LuVO3 (Pnma), (121) surface / r²SCAN+U (remark: with the H2O split) / adsorption energy E$_{ads}$ of H$_2$O on a surface metal or metalloid cation -1.57 eV / E$_{ads}$(H$_2$O) − E$_{ads}$(NH$_3$) on a metal or metalloid ion -0.16 eV
tetragonal Pd$_7$Fe (I4/mmm, no. 139) / DFT (r2SCAN) / density 11.31 g/cm3 / energy relative to the most stable decomposition products 5 meV atom⁻¹ / cohesive energy E$_c$ 4.27 eV/atom / electronic density of states at the Fermi level N(E$_F$) 0.73 per eV per atom
hexagonal In$_7$Ag$_{12}$Ba$_2$ (P$\bar{6}$, no. 174) / DFT (r2SCAN) / rigidity modulus 16 GPa / Young modulus 43 GPa
orthorhombic Zr$_2$HfN (Cmc2$_1$, no. 36) / r²SCAN+rVV10 / incompressibility 142 GPa
beta-Ga$_2$O$_3$ (C2/m, no. 12), Fe dopant on a Ga site / r²SCAN, against HSE06's band edges / donor transition level below the conduction band minimum 2.82 eV / defect acceptor level above the valence band edge 3.99 eV / depth ΔE of the deepest defect level from the closer of E$_c$ and E$_v$ 1.36 eV
orthorhombic AcLa$_3$O$_4$Cl$_4$ (Pmm2, no. 25) / r²SCAN+U ΔSCF, scaled to measurement / estimated position of the lowest-energy 4f–5d absorption of trivalent cerium 3.89 eV
(010)-oriented orthorhombic MgLa$_2$O$_4$ surface (Cmce, no. 64) / DFT (r2SCAN) / γ$_{surf}$ 1.12 J/m2
CuNi9O10 (P-1) / r²SCAN+U (remark: the magnetic order is undecided) / largest site-resolved magnetic moment 1.66 Bohr magnetons / magnetic polarization J 0.06 T
Al2VO5 (C2/c) / DFT (r2SCAN) / net magnetic moment μ 0.00 Bohr magnetons per atom
Zr4Cu2In5 (P2/m), (100) surface / DFT (r2SCAN) / work function Φ 4.51 eV
Au2Sn3 (P63/mmc) / r²SCAN+rVV10 / density 10.41 g/cm3 / energy relative to the most stable decomposition products 32 meV atom⁻¹ / cohesive energy E$_c$ 3.70 eV/atom / electronic density of states at the Fermi level N(E$_F$) 0.39 per eV per atom
rhombohedral Sb$_3$Te$_4$ (R$\bar{3}$m, no. 166) / r²SCAN+D4 / net magnetic moment μ 0.00 Bohr magnetons per atom